| formula | space group | case | method | result | observed |
|---|---|---|---|---|---|
| Al2 Ga3 In1 N6 | No. 8 | uniaxially strained by -1% along [010] | rSCAN | theoretical minimum direct band gap 2.232 eV | - |
| In6 S1 Se5 | - | free-standing 2D crystal, uniaxial strain of +1% parallel to the shortest primitive vector | r²SCAN+D3(BJ) | electron effective mass 0.21 m0 | - |
| B3 aluminum antimonide | - | using the GaSb cell parameters | DFT-PBEsol | theoretical band gap E_g 1.11 eV | unstrained AlSb (zincblende, F-43m): band gap 1.6 eV (0 K) |
| GeSSe | - | sheet | DFT (LDA) | work function 5.84 eV | - |